r²SCAN gives rhombohedral Ba2PtCu (space group R3m, rhombohedral) (biaxial ε_∥ = -0.75%, (0001) plane) a strain perpendicular to the (0001) plane of 0.357 %. r²SCAN predicts that rhombohedral BaGe7P12 (space group R-3, rhombohedral) (biaxial ε_∥ = +2%, (0001) plane) has a strain perpendicular to the (0001) plane of -0.964 %. HSE predicts that trigonal In2AlP2As (space group P3m1, trigonal) (biaxial ε_∥ = -1.6%, (0001) plane) has a strain perpendicular to the (0001) plane of 0.887 %. r²SCAN gives trigonal Ba3As2S8 (space group P-3m1, trigonal) (biaxial ε_∥ = -0.75%, (0001) plane) a strain perpendicular to the (0001) plane of 0.231 %.